bare Ru(0001) versus amorphous Al2O3 with 7.2 OH per nm², initial uptake of trimethylaluminium after the inhibitor acetic acid (100 Pa; a layer with a one-molecule gap in each cell wherever it stays), precursor at 10 Pa | transition-state theory on r²SCAN+rVV10 (no better than guessing on published processes) (remark: this method missed its lab check on sticking probabilities; first steps on ideal surfaces, not a film's selectivity; one patch of a glass that a learned potential made; the limits are for a further step that takes 1 s or no time; the slab has a lower form; this approach missed its lab check on selectivity; uptake on Al2O3 is rough; uptake on Ru(0001) is rough) | lower estimate of log10 of the relative uptake rate, Ru(0001) vs. Al₂O₃, at T = 150 °C -0.1 | maximum log10 ratio of uptake rates, Ru(0001) over Al₂O₃, at 150 °C (upper bound) 2.3